Simulation summary

r2SCAN+rVV10 run on H-terminated Si(100)-(2×1) with one H per dimer atom, reaction Si-H* + Al(acac)3 → Si-Al(acac)2* + Hacac (ligand exchange on a hydrogen-ended surface), in-plane supercell area of 1.18 nm² finished: reaction-induced change in the cell's outward surface dipole, with any gaseous byproduct removed, relative to the surface before the step = 0.84 e Å
r2SCAN+rVV10 run on α-cristobalite SiO2(101) slab with 4.9 single Si–OH groups per square nanometer of surface, reaction O-Zr(NEtMe)3* + H2O + H2O → O-Zr(NEtMe)2(OH)* + HNEtMe + H2O (co-reactant's ligand exchange; following O-H* + Zr(NEtMe)4 → O-Zr(NEtMe)3* + HNEtMe; the grafted Zr is bonded to one O and one OH of the surface), in-plane supercell area of 1.63 nm² (remark: other bonds change too) finished: change in the slab's outward dipole per supercell on going from the initial surface to the saddle point = 0.41 e Å